Formula & Symmetry & Functional & Mean electron effective mass [m_e] \\
\hline
Hf$_3$Ge$_2$SiN$_8$ & Pm & AM05 & 0.43 \\
ordered Mg$_{0.25}$Cd$_{0.25}$Zn$_{0.5}$S & P3m1 & revPBE+D3(BJ) & 0.20 \\